According to r²SCAN+rVV10, a freestanding HfO2 membrane with (100) faces and 6 cation layers, derived from the polar oIII polymorph (Pca2_1) (polar axis c, 1×2 cell, bare, doped with 1 Ca for Hf and 1 O vacancy per 51 Å² cell, dopants in the middle layers) (remark: not checked against measurements; the doped film is only metastable) has an ECN_av(Ca) of 5.7, an average Ca–ligand distance in the first coordination shell of 2.268 Å, an average net Bader charge per Ca atom of 1.57 e, a shortest Ca–V_O distance of 1.99 Å and a mean bond-vector change far from the dopant atoms of 0.15 Å.